Calculations on KSnBi (P63mc) with PET-MAD-S 1.6 (machine-learned potential) yield an elastic constant C44 of 13.83 GPa, a Poisson's ratio (Hill average) of 0.235, a longitudinal speed of sound in a polycrystal of 2.641 km/s, a transverse speed of sound in a polycrystal of 1.554 km/s and an elastic Debye temperature of 151.9 K. With PET-OMat-S (machine-learned potential), we obtain for Fe7GaN2 (No. 123) an elastic constant C44 of 38.60 GPa, a Poisson's ratio (Hill average) of 0.336, a longitudinal speed of sound in a polycrystal of 5.249 km/s, a transverse speed of sound in a polycrystal of 2.610 km/s and an elastic Debye temperature of 394.4 K. Calculations on Nb2MoCo (No. 123) with MACE-MPA-0 (machine-learned potential) yield an elastic constant C44 of 45.06 GPa, a Poisson's ratio (Hill average) of 0.367, a longitudinal speed of sound in a polycrystal of 5.623 km/s, a transverse speed of sound in a polycrystal of 2.579 km/s and an elastic Debye temperature of 345.7 K. Calculations on In4Ga2P5As (P3m1) with PET-MAD-S 1.6 (machine-learned potential) yield an elastic constant C44 of 30.83 GPa, a Poisson's ratio (Hill average) of 0.280, a Vickers hardness (empirical estimate) of 5.137 GPa, a longitudinal speed of sound in a polycrystal of 4.859 km/s, a transverse speed of sound in a polycrystal of 2.687 km/s and an elastic Debye temperature of 307.6 K. With PET-MAD-S 1.6 (machine-learned potential), we obtain for Pb4SnS3Se2 (No. 139) an elastic constant C44 of 14.31 GPa, a Poisson's ratio (Hill average) of 0.290, a longitudinal speed of sound in a polycrystal of 3.430 km/s, a transverse speed of sound in a polycrystal of 1.864 km/s and an elastic Debye temperature of 205.0 K. With MACE-MPA-0 (machine-learned potential), we obtain for RuCo2Ni2Si10 (No. 160) an elastic constant C44 of 47.86 GPa, a Poisson's ratio (Hill average) of 0.381, a longitudinal speed of sound in a polycrystal of 6.763 km/s, a transverse speed of sound in a polycrystal of 2.965 km/s and an elastic Debye temperature of 417.8 K. With PET-OMat-S (machine-learned potential), we obtain for Mn3Ru4Zn (No. 166) an elastic constant C44 of 77.06 GPa, a Poisson's ratio (Hill average) of 0.302, a longitudinal speed of sound in a polycrystal of 5.609 km/s, a transverse speed of sound in a polycrystal of 2.987 km/s and an elastic Debye temperature of 418.8 K. Calculations on MgLaCo2Sb2 (No. 164) with PET-OMat-S (machine-learned potential) yield an elastic constant C44 of 53.05 GPa, a Poisson's ratio (Hill average) of 0.257, a longitudinal speed of sound in a polycrystal of 4.463 km/s, a transverse speed of sound in a polycrystal of 2.551 km/s and an elastic Debye temperature of 309.7 K. With HSE06 hybrid DFT, we obtain for TaNiAgAl (No. 216) an elastic constant C44 of 84.18 GPa and a Poisson's ratio (Hill average) of 0.377. With SevenNet-l3i5 (machine-learned potential), we obtain for PbMn2S6 (P-31m) (remark: not the ground state; doubtful: it relaxed to a cell whose proportions differ from the given one's by over 8%) an elastic constant C44 of 14.93 GPa, a Poisson's ratio (Hill average) of 0.366, a longitudinal speed of sound in a polycrystal of 3.867 km/s, a transverse speed of sound in a polycrystal of 1.777 km/s and an elastic Debye temperature of 214.2 K. With optPBE-vdW, we obtain for Hg2BeSTe2 (No. 119) an elastic constant C44 of 21.73 GPa, a Poisson's ratio (Hill average) of 0.335, a longitudinal speed of sound in a polycrystal of 3.157 km/s, a transverse speed of sound in a polycrystal of 1.575 km/s and an elastic Debye temperature of 171.3 K. With PET-MAD-S 1.6 (machine-learned potential), we obtain for Na5H4F (R-3m) an elastic constant C44 of 22.79 GPa, a Poisson's ratio (Hill average) of 0.138, a longitudinal speed of sound in a polycrystal of 5.668 km/s, a transverse speed of sound in a polycrystal of 3.674 km/s and an elastic Debye temperature of 507.5 K. Calculations on Mn2NiSi (I4/mmm) with DFT (PBEsol) yield an elastic constant C44 of 140.6 GPa, a Poisson's ratio (Hill average) of 0.315, a longitudinal speed of sound in a polycrystal of 6.925 km/s, a transverse speed of sound in a polycrystal of 3.598 km/s and an elastic Debye temperature of 541.1 K. With PET-MAD-S 1.6 (machine-learned potential), we obtain for NbZn2In (P4/mmm) an elastic constant C44 of 82.11 GPa, a Poisson's ratio (Hill average) of 0.277, a longitudinal speed of sound in a polycrystal of 4.689 km/s, a transverse speed of sound in a polycrystal of 2.605 km/s and an elastic Debye temperature of 337.8 K. With PET-MAD-S 1.6 (machine-learned potential), we obtain for Na3LaAs2 (No. 164) an elastic constant C44 of 32.95 GPa, a Poisson's ratio (Hill average) of 0.210, a longitudinal speed of sound in a polycrystal of 4.514 km/s, a transverse speed of sound in a polycrystal of 2.734 km/s and an elastic Debye temperature of 313.5 K. With SevenNet-0 (machine-learned potential), we obtain for Ba6Cu5O15 (No. 155) an elastic constant C44 of 4.72 GPa and a Poisson's ratio (Hill average) of 0.413.